DFT results

According to HSE06 ΔSCF on r²SCAN+rVV10 geometries, an N atom (bonded to 3 Si of the surface) of reacted NF3 (split into N (on Si) and 3 × F (on Si)) on Si(100)-(2×1), with one OH and one H on each dimer, and every OH on the same side of the row (coverage 0.85 per nm²) (remark: not checked against measurements; other products may be lower) has a shift in N 1s core ionisation energy relative to nitrogen attached to 3 F in NF3 gas of -13.00 eV.
According to PBEsol ΔSCF on r²SCAN+rVV10 geometries, an N atom (bonded to 2 H and C, and to Ru of the surface; donating an H bond to O) of intact adsorbed aniline on Ru(0001)-p(2×2)-O (θ = 1/4, hcp sites) (areal coverage of 0.99 per square nanometer) (remark: not checked against measurements) has a core-level N 1s binding-energy shift (relative to N bonded to 2 H and C in gaseous aniline, after adding the adsorbate-free surface's work function) of -0.07 eV.
At the r²SCAN ΔSCF on r²SCAN+rVV10 geometries level, an N atom (bonded to 2 H and C, and to Ru of the surface) of intact adsorbed aniline on bare, unpassivated (110) RuAl (areal coverage of 1.00 per square nanometer) (remark: not checked against measurements) shows a core-level N 1s binding-energy shift (relative to N bonded to 2 H and C in gaseous aniline, after adding the adsorbate-free surface's work function) of -0.10 eV, an initial-state part of the N 1s shift (relative to N bonded to 2 H and C in gaseous aniline, after adding the adsorbate-free surface's work function) of 2.60 eV and a final-state (screening) part of the N 1s shift (relative to N bonded to 2 H and C in gaseous aniline, after adding the adsorbate-free surface's work function) of -2.70 eV.
At the HSE06 ΔSCF on r²SCAN+rVV10 geometries level, an N atom (in C2H6N; bonded to 2 C, and to Ti of the surface) of the adsorbed product of the step SiMe3(NMe2) → SiMe3* + NMe2* on bare rutile TiO2(110) (coverage 0.87 per nm²) (remark: not checked against measurements; the product may have lower forms) shows a shift in nitrogen 1s binding energy from its value for N bonded to 2 C and one Si in N,N-dimethyltrimethylsilylamine vapour of -0.21 eV.